When B2AlN3 (#119) is calculated with PBE+D3(BJ) (remark: doubtful: it includes the strain energy of another functional's geometry), the formation energy is -1.08 eV atom⁻¹.
When In10Al2AsPSb10 (P1) is calculated with DFT-PBE, the formation energy is -0.12 eV atom⁻¹.
When a sheet of Pb3SnI8 (P2/m) (1 layer) is calculated with DFT (LDA) (remark: doubtful: it includes the strain energy of another functional's geometry), the formation energy is -0.87 eV atom⁻¹.
When In3ScN4 (#221) is calculated with PET-OMat-S (machine-learned potential), the formation energy is -0.26 eV atom⁻¹.
When Ge5Si9 (#5) is calculated with DFT-PBE, the formation energy is 0.02 eV atom⁻¹.
When AlIn5As4P2 (#25) is calculated with WC (remark: doubtful: it includes the strain energy of another functional's geometry), the formation energy is -0.25 eV atom⁻¹.
When WNb (#11) is calculated with PET-MAD-S 1.6 (machine-learned potential), the formation energy is -0.04 eV atom⁻¹.
When cobalt metastannate (#148) is calculated with DFT-PBE (remark: doubtful: it includes the strain energy of another functional's geometry), the formation energy is -1.05 eV atom⁻¹.
In the lab, CdS (hexagonal, P63mc) shows a formation enthalpy of -161.9 kJ/mol. When rock-salt cadmium sulfide (#225) is calculated with PET-OMat-S+D3(BJ) (machine-learned potential), the formation energy is -0.64 eV atom⁻¹.
When Ba4BiP (Cmcm) is calculated with MACE-MPA-0 (machine-learned potential), the formation energy is -0.72 eV atom⁻¹.
When PtHfS2Se2 (#44) is calculated with BLYP (remark: doubtful: it includes the strain energy of another functional's geometry), the formation energy is -0.83 eV atom⁻¹.
When Al3BAs4 (#215) is calculated with DFT-PBEsol, the formation energy is -0.20 eV atom⁻¹.
In experiments on Na2SO4 (Fddd), the formation enthalpy is -1384.5 kJ/mol (298 K). We ran DFT-PBE on thenardite (Na2SO4) (Fddd) and found that its formation energy is -1.83 eV atom⁻¹.
We ran rSCAN on TaCu3Se2S2 (#35) (remark: doubtful: it includes the strain energy of another functional's geometry) and found that its formation energy is -0.68 eV atom⁻¹.
We ran DFT-PBEsol on Zr2Pd12GeSi3 (#174) (remark: doubtful: it includes the strain energy of another functional's geometry) and found that its formation energy is -0.67 eV atom⁻¹.
We ran PBE+D3(BJ) on Mo3WS8 (#6) and found that its formation energy is -0.81 eV atom⁻¹.